Simulation summary

At the r2SCAN+rVV10//rev-vdW-DF2 level, NO adsorbed on Si-terminated ZrSi2(021) (axes c < a < b) (remark: the same calculation in rev-vdW-DF2 missed its lab check on binding energies; the surface itself rearranges) shows a harmonic free energy of adsorption at 10 Pa (200 °C) of -1.63 eV, a harmonic free energy of adsorption at 10 Pa (300 °C) of -1.37 eV and a harmonic free energy of adsorption at 10 Pa (400 °C) of -1.12 eV.

At the optB88-vdW//rev-vdW-DF2 level, the RuOF2/Ru(0001) adsorption system (remark: the same calculation in rev-vdW-DF2 missed its lab check on binding energies; some starts fell apart, so it may be short-lived) shows a harmonic free energy of adsorption at 10 Pa (200 °C) of -2.81 eV, a harmonic free energy of adsorption at 10 Pa (300 °C) of -2.53 eV and a harmonic free energy of adsorption at 10 Pa (400 °C) of -2.26 eV.